Simulation summary

CH3CHCH* → CH2CHCH* + H* on the Al-terminated Ni2Al3(10-11) surface was studied in optB88-vdW//rev-vdW-DF2 (remark: the same calculation in rev-vdW-DF2 missed its lab check), where its activation energy from the adsorbed reactant equals 1.13 eV.

Within LAK ΔSCF on r2SCAN geometries, an O atom (neighbours Ga at 1.85 Å (which has 4 O), Ga at 1.88 Å (4 O), Ga at 1.89 Å (5 O); 3.83 Å from the defect) at an O vacancy (charge +2; the missing O was bonded to 1 In and 2 Ga; nearest metals Ga at 2.1 Å, In at 2.1 Å, Ga at 2.6 Å, Ga at 3.0 Å and In at 3.5 Å) in amorphous 1:4:1 indium-gallium-zinc oxide (remark: not checked against measurements; a learned potential made the glass; without the cell's charged background, about 0.2 eV higher per unit of positive charge) is found to have a ΔE_B(O 1s) with respect to the pristine-film O average of 0.66 eV.

Within r2SCAN on HSE06 geometries, a defect pair of the oxygen vacancy and lanthanum substituting for zirconium in zircon (ZrSiO4) (charge +2, spin 1/2, about C1 symmetry, nucleus: Zr with 8 O at 2.05 to 2.31 Å, 2.12 Å from the atom with the most spin) (remark: the defect's images may have set the spin's place; the isotropic part lacks core polarization; in a test radical the isotropic part was over 25% off the all-electron value) is found to have an axial hyperfine parameter b of ⁹¹Zr (defined by A∥ = a + 2b) of 0.44 MHz.

interstitially incorporated H close to where an amorphous Al2O3 film meets bixbyite-phase In2O3(001) (bixbyite In2O3, d = 2.6 Å from interface 2, coordinated by 1 O for q = +1 and by 1 In for q = -1) was studied in HSE06 (remark: one site in one model), where its net spin moment, q = -1 equals 0.00 μ_B, its distance from the H atom to its nearest bonded neighbor, In, in the -1 charge state equals 1.892 angstrom and its IAO charge on the hydrogen atom (q = -1) equals -0.23 e.

Within LAK ΔSCF on r2SCAN geometries, an O atom (neighbours Ga at 1.88 Å (which has 4 O), Ga at 1.98 Å (5 O), In at 2.20 Å (5 O), In at 2.61 Å (5 O); 2.25 Å from the defect) at an O vacancy (charge 0; the missing O was bonded to 3 In and 1 Ga; nearest metals In at 1.7 Å, In at 2.0 Å, In at 2.4 Å, Ga at 2.4 Å and Ga at 3.4 Å) in a-InGaO (In:Ga = 1:1) (remark: not checked against measurements; a learned potential made the glass) is found to have a ΔE_B(O 1s) with respect to the pristine-film O average of -0.14 eV.

the ligand redistribution NbCl5(g) + GeH4(g) → NbHCl4(g) + GeH3Cl(g) was studied in ωB97M-V//ωB97X-D3(BJ), where its quantum tunnelling correction factor at 100 °C from the Eckart model for the highest transition state equals 1, its quantum tunnelling correction factor at 200 °C from the Eckart model for the highest transition state equals 1, its quantum tunnelling correction factor at 300 °C from the Eckart model for the highest transition state equals 1 and its quantum tunnelling correction factor at 400 °C from the Eckart model for the highest transition state equals 1.

the dissociation of adsorbed Ni(CO)4 into adsorbed Ni(CO)3 and CO on the Al/Ni-terminated NiAl(110) surface already bearing 6.4 CO per nm² (A = 0.94 nm²) was studied in rev-vdW-DF2 (remark: this method missed its lab check on clean surfaces' barriers; the clean surface was searched harder than the layer; it binds differently on the clean surface; the clean surface's value is doubtful), where its change in apparent activation energy relative to the clean surface, both measured from the gas phase equals 1.77 eV.

Within r2SCAN on HSE06 geometries, a defect pair of yttrium substituting for hafnium and lanthanum substituting for hafnium in hafnon (hafnium silicate) (charge 0, spin 1, about C1 symmetry, nucleus: O with 1 Si at 1.62 Å, 1 Hf at 2.15 Å and 1 Y at 2.60 Å, 6.67 Å from the atom with the most spin) (remark: the defect's images may have set the spin's place; in a test radical the isotropic part was over 25% off the all-electron value) is found to have an isotropic part of the ¹⁷O hyperfine tensor of -23.0 MHz and an anisotropic ¹⁷O hyperfine coupling constant b (A∥ = a + 2b) of -30.0 MHz.

the second transition state in the aqueous cleavage of the Si-H bond of Si(SiH3)2(OH)-H (a cluster model of silicon) by F⁻ with NH4⁺ (3 further explicit waters, etchant at 1 mol/L, its parts already together, associative path; at this point: Si-H breaks and H transfer) was studied in ωB97M-V/SMD//B3LYP-D4, where its Si-H WBO (bond to leaving group) equals 0.24, its IAO charge on the central Si atom equals 1.03 e and its net atomic charge of the leaving H from IAO population analysis equals -0.28 e.

Within r²SCAN, a Ga atom (with a share of the trapped electrons; neighbours O at 1.88, 1.88 and 1.93 Å; nearest metal Ga at 2.56 Å; 1.51 Å from the defect) at an O vacancy (charge 0; the missing O was bonded to 2 In and 2 Ga; nearest metals Ga at 1.5 Å, Ga at 1.7 Å, In at 2.5 Å, In at 2.7 Å and In at 3.6 Å) in a-InGaO (In:Ga = 3:1) (remark: such values missed their lab check; a learned potential made the glass) is found to have a ⁷¹Ga C_Q of 22.6 MHz and an EFG tensor asymmetry of 0.84.

polar o-Hf0.25Zr0.75O2 with 6.25% of the cations replaced by Ti (stress-free, Zr23Hf7Ti2O64 SQS supercell, one configuration) was studied in r2SCAN+rVV10, where its effective coordination number (ECN) of O equals 3.4 and its mean interatomic distance from O to its bonded neighbors equals 2.129 angstrom.

An ordered monolayer of the alcohol C12H26O (R-OH → RO* + H*, R = dodecyl, H* on a surface anion) on uncoated rutile-phase SnO2(110) (Γ = 2.33 molecules nm⁻², 1/cell) was studied in rev-vdW-DF2 (remark: this kind of calculation missed its lab check; sensitive to the slab's thickness), where its SAM thickness (uncoated surface's top atom to molecules' top atom, H atoms excluded) equals 6.9 angstrom.

Within DD-r2SCAN, an oxygen divacancy in baddeleyite-type hafnia (on O bonded to 4 Hf at 2.20 Å on average and O bonded to 4 Hf at 2.20 Å on average, magnetization 0 μB per cell at charge -2 and 1 μB per cell at charge -3) (remark: the spin is unsure; a lower electronic state was found) is found to have a ΔQ (-2/-3) of 1.72 amu^½ Å and a maximum atomic displacement between charge states -2 and -3 of 0.06 angstrom.

Within PBEsol, W_3 supported on hydroxylated α-Al2O3 (0001) with 15.3 bridging OH/nm² (lowest-energy structure found, unreacted with the surface) (remark: the same calculation in r2SCAN+rVV10 missed its lab check; the intact adatom is only metastable; rests on an intact structure that is metastable against reacting with the surface) is found to have an energy gain per atom on clustering of isolated adatoms (positive if clustering is favourable) of 3.32 eV.

The band of the C-H stretch of CH3 bonded to three Ru (the higher in wavenumber of 2 such; one mode per cell) at the reacting site after the step AlMe3 → AlMe2* + Me* on (2×2)-O/Ru(0001), 0.25 ML in hcp hollow sites (simulation cell of 1.0 nm²) was studied in r2SCAN+rVV10 (remark: such values missed their lab check in r2SCAN+rVV10; the product may have lower forms), where its harm. freq. equals 3006 cm⁻¹, its Morse-estimated fundamental ν_01 equals 2873 cm⁻¹ and its ω_harm (D in place of H) equals 2184 cm⁻¹.

Within optB88-vdW//rev-vdW-DF2, the surface reaction SiH2I2(ad) → SiH2I(ad) + I(ad) on the Si termination of C54-TiSi2(111) in the presence of 10.3 preadsorbed Cl atoms per nm² (A = 1.36 nm²) (remark: the same calculation in rev-vdW-DF2 missed its lab check on clean surfaces' barriers; the surface itself rearranges; the layer rearranges into a lower form than its reference; the layer has a lower arrangement that the search missed; the barrier may be too high, as the path starts above the reactants' lowest state; counts from the reactant's rearranged layer; the top may be too high, as its layer is in a higher form than the reactant's; may include a further rebuilding of the surface; no saddle was found on the path) is found to have a peak energy of the proposed reaction pathway with respect to the adsorbed reactant of 2.39 eV.